amorphous InGaZnO4, reaction In-O + HF → In-F + H-O of one molecule with one In-O bond, at one 2.2 Å bond picked for a low transition state, with the attacked In bonded to 5 O, and the leaving O to 2 Zn and 2 In at angles of 103°, 104° and 105° to the bond, in the product by r²SCAN+rVV10 (remark: a learned potential made the glass; other bonds change too; the molecule falls apart with no barrier) => In–O distance for the scissile bond (attacked to departing atom) 4.20 Å, interatomic distance from the attacked In center to the F of the reacting molecule 2.14 Å, F(molecule)–H(transferred) distance 3.50 Å, distance between the leaving O and the transferred H 0.98 Å